Computed values

compound  case  functional  remark  result
RuCpEt(CO)2 adsorbed on bare Mo(110)  non-dissociative adsorption, θ = 0.89 nm⁻²  rev-vdW-DF2  -  minimum Ru-Mo distance between adsorbate Ru and surface Mo 2.74 angstrom
(benzene)(1,3-cyclohexadiene)ruthenium adsorbed on bare β-Mo2N(001)  non-dissociative adsorption, θ = 0.69 nm⁻²  r²SCAN+rVV10  partly dissociated, with a bond stretched by over 18%; the surface is metastable, as it has a lower form  minimum Ru-Mo distance between adsorbate Ru and surface Mo 2.68 angstrom; minimum C-Mo distance between adsorbate C and surface Mo 2.26 angstrom; minimum H-Mo distance between adsorbate H and surface Mo 2.04 angstrom; largest change in Ru–C bond distance upon adsorption 2.774 angstrom; maximum adsorption-induced C–C bond length change 0.073 angstrom; largest change in C–H bond distance upon adsorption 0.056 angstrom